DFT results

Crystal & System & Theory & Remark & Result \\
\hline
4H-SiC & vacancy-S pair (V$_{\mathrm{Si}}$–S$_{\mathrm{C}}$), most favourable atomic arrangement for each defect charge & DFT-r2SCAN & the spin is unsure; not checked against measurements & lowest principal value of the elastic dipole (positive if it expands the crystal) (charge 0) 8.9 eV; middle principal value of the elastic dipole (positive if it expands the crystal) (charge 0) 12.0 eV; highest principal value of the elastic dipole (positive if it expands the crystal) (charge 0) 12.0 eV \\
Mg/Hf co-substituted AlN in the layered hexagonal phase, kept flat, with cation-site fractions of 16.7% and 16.7%, respectively & pinned to the wurtzite polymorph's (0001) surface mesh, biaxial in-plane strain of -3%, cation disorder from a single Al$_{32}$Mg$_8$Hf$_8$N$_{48}$ SQS & r2SCAN+rVV10 & not checked against measurements & lattice constant a 3.139 Å; lattice constant c 4.707 Å \\
amorphous In-Ga-Zn-O (In:Ga:Zn = 2:1:1) & metal with a share of the trapped electrons at interstitial H (charge -1; with two electrons trapped on metals) & HSE06 ΔSCF on r2SCAN geometries & not checked against measurements; a learned potential made the glass; most sites may ionize in a larger cell; some sites aren't minima in HSE06; most sites include a lasting rearrangement of the glass; most sites are probably less stable than at charge +1 & scatter (1σ) of the core-level In 3d binding-energy shift (over 45 sites where that is In) 0.32 eV \\
amorphous HfO$_2$ surface with OH at an areal density of 6.7 nm⁻² & Zr atom (in C9H17N2Zr; bonded to 2 N and 5 C, and to 2 O of the surface) of the adsorbed product of the step O-H* + ZrCp(NMe2)3 → O-Zr(C5H5)(NMe2)2* + HNMe2, coverage = 0.84/nm2 & PBEsol ΔSCF on r2SCAN+rVV10 geometries & its lab check passed, but had no case like this; one small patch, and a learned potential made the glass; its calibration, in a metal, may not carry over; the product may have lower forms; less sure for a transition metal in a compound & core-level Zr 3d5/2 binding energy (from the vacuum level of the adsorbate-free surface, calibrated to one measured line) 185.13 eV \\
hydroxylated α-Al$_2$O$_3$(0001) (15.3 bridging OH/nm²) & C atom (in a molecule with no bond to the surface; bonded to 2 H, N and C; one of 2 alike) of intact adsorbed SiMe3(NEt2), coverage = 0.73/nm2 & PBEsol ΔSCF on r2SCAN+rVV10 geometries & its lab check passed, but had no case like this & core-level C 1s binding energy (from the vacuum level of the adsorbate-free surface, calibrated to one measured line) 290.02 eV \\
reaction 2 Ni(PF3)4(g) + 27 Al(CH3)3(g) + 57/2 H2(g) → Ni2Al3(s) + 24 Al(CH3)2F(g) + 33 CH4(g) + 8 PH3(g) & - & r2SCAN+rVV10//rev-vdW-DF2 & this method missed its lab check, putting depositions too far uphill & electronic reaction energy -45.35 eV; reaction free energy with each gas at 1 bar (200 °C) -47.22 eV; reaction free energy with each gas at 1 bar (300 °C) -48.21 eV; reaction free energy with each gas at 1 bar (400 °C) -49.06 eV \\
cyclo[CCHCHCHCHCH]* → CHCHCHCHCCH* on W(110) & - & optB88-vdW//rev-vdW-DF2 & not checked against measurements & reaction energy (each species adsorbed separately) -1.19 eV \\
silylated SiO$_2$ (α-cristobalite, (101) face) with 2.4 –OSi(CH₃)₃ and 2.4 residual OH per nm² & C atom (in a molecule with no bond to the surface; bonded to H, C and N; 0.5 Å above the adsorbate-free surface's top heavy atom) of intact adsorbed imidazole, coverage = 0.61/nm2 & HSE06 ΔSCF on r2SCAN+rVV10 geometries & not checked against measurements; one of several forms of this termination & core-level C 1s binding-energy shift (relative to C bonded to H, C and N in gaseous imidazole, 1.37 and 1.37 Å from its heavy neighbours) -0.54 eV \\